First-principles data

According to HSE06, the complex formed by an interstitial fluorine atom and an oxygen substitutional on carbon (F_{i}–O_{C}) in 4H-silicon carbide (P6_3mc) (4H polytype, charge 0, spin 1/2, on the quasi-cubic site of C, about Cs symmetry) has a total carbon spin population of 0.24 electrons, a total fluorine spin population of 0.02 electrons, a total oxygen spin population of 0.01 electrons and a total silicon spin population of 0.73 electrons.